DFT results

dissociation of adsorbed CH2CHCHCH2 into CH2CHCHCH* and H* on Si-terminated t-MoSi2(112) (tetragonal) was studied in r2SCAN+rVV10//rev-vdW-DF2 (remark: not checked against measurements), where its reaction energy with each species adsorbed separately equals 0.19 eV.

The 17 non-hydroxyl O atoms (those within 4 Å of the defect) at an O vacancy holding two H (charge +2; as one H on metal and a hydroxyl; the missing O was bonded to 3 In; nearest metals In at 2.1 Å, In at 2.2 Å, In at 2.9 Å, Zn at 3.5 Å and In at 3.6 Å) in amorphous In-Zn oxide (In:Zn = 1:5) was studied in r2SCAN (remark: not checked against measurements; a learned potential made the glass; without the cell's charged background, about 0.2 eV higher per unit of positive charge), where its mean initial-state ΔEB(O 1s) relative to the same atoms with no defect equals 0.13 eV.

a single Ru adatom on Ta(110) with 0.25 ML Ag substituted into the top layer was studied in r2SCAN+rVV10 (remark: the added element's arrangement is assumed), where its shortest interatomic distance to Ta at the equilibrium adsorption site (lowest in energy) equals 2.42 Å, its vertical distance above the outermost atom of the clean surface, at the minimum-energy site equals 1.62 Å, its Bader partial charge at the energetically preferred site equals -0.89 e and its absolute Hirshfeld spin moment of the adatom at its most stable site equals 0.00 μB.

Mo3Si in the amorphous state (quenched from the melt) was studied in r2SCAN on PBEsol geometries (remark: not fully relaxed; a learned potential made the glass), where its electronic density of states at the Fermi energy equals 0.66 states/(eV atom) and its energy above the Pm-3n crystal equals 0.355 eV/atom.

Within PBEsol, Ge-substituted wurtzite AlN (cation-site fraction 12.5%) with compensating cation vacancies (cation-site fraction 4.17%) (zero stress, one Al40Ge6N48 SQS supercell, coherent switching path through the planar layered-hexagonal structure) (remark: not checked against measurements) is found to have a ferroelectric switching barrier of 193.1 meV per formula unit, a ΔE between final and initial polarization states, E_final − E_initial, with dopants kept on their original sites of 9.0 meV per formula unit and a ½ΔP on switching, c-axis component of 133.8 μC/cm².

Within r2SCAN+rVV10, the reaction [C6H17N2Si]* + MoO2Cl2 → Cl* + [C6H17N2Si]MoO2Cl* at a full inhibitor layer of bis(dimethylamino)dimethylsilane (bound by SiMe2(NMe2)2 → SiC6H17N2* + ½ H2; 1.9 per nm²) on clean ruthenium (0001) surface (1.57 nm² surface unit cell) (remark: not checked against measurements; from a constrained structure, not a true saddle) is found to have a transition-state energy relative to the separated reactants of -0.25 eV.

Y-doped tetragonal (P42/nmc) Hf0.5Zr0.5O2 with Y on 12.5% of cation sites and compensating vacancies on 3.12% of O sites (0% biaxial strain relative to the polar phase's (001) plane, lowest-energy orientation for this phase, one Hf14Zr14Y4O62 SQS cell) was studied in PBEsol (remark: the same calculation in r2SCAN+rVV10 missed its lab check; the tetragonal cell is distorted, and is tetragonal only on average), where its ⟨ε^S⟩, static relative permittivity equals 30.5, its clamped out-of-plane static dielectric constant with the c axis lying in the film plane equals 33.2, its lowest principal low-frequency permittivity at constant strain, electronic plus ionic equals 25.2, its middle principal static relative permittivity at fixed strain equals 32.2 and its highest principal static relative permittivity at constant strain equals 34.3.

TiCp adsorbed on Si/Ti-terminated C54-TiSi2(131) (axes a < b < c) was studied in rev-vdW-DF2, where its d(Ti_ads–Si_surf), shortest equals 2.51 Å, its nearest-neighbor distance from adsorbate Ti to surface Ti equals 2.87 Å, its d(C_ads–Ti_surf), shortest equals 2.56 Å, its length of the longest Ti-C bond within the adsorbed species equals 2.37 Å and its longest C-C bond length in the adsorbate equals 1.44 Å.

N_i–N_i in monoclinic hafnium oxide (P2_1/c) (charge -2, on the O site with 3 Hf at 2.04 to 2.14 Å, atom: N with 1 N at 1.24 Å and 3 Hf at 2.19 to 2.60 Å, part of the defect) was studied in PBEsol ΔSCF on r2SCAN geometries (remark: such values missed their lab check), where its N 1s binding energy minus that of nitrogen substituting for oxygen in charge state -1 equals 2.82 eV.

Within ωB97M-V//r2SCAN+rVV10, AlCl3 adsorbed on Si0.5Ge0.5(100)-(2×1), with one H on each dimer atom (coverage 0.82 per nm², intact) (remark: not checked against measurements; one random arrangement of the alloy; counts from the monomer, though the vapour can be largely dimers) is found to have an adsorption energy E_ads (negative = exothermic) of -0.85 eV.

the gas-phase dissociative ionization e⁻ + Nb(NtBu)(NEt2)3 → Nb(NtBu)(NEt2)2 + NEt2⁺ (rearranged) + 2 e⁻ was studied in B2GP-PLYP-D3(BJ)//ωB97X-D3(BJ) (remark: not checked against measurements), where its thermodynamic threshold energy at 0 K equals 8.82 eV.

H trapped at a vacancy of Mo in Mo2C (Pbcn) (H next to 3 Mo and 1 C) was studied in r2SCAN, where its q_Bader(H) equals -0.34 e and its V_Bader(H) equals 5.1 Å³.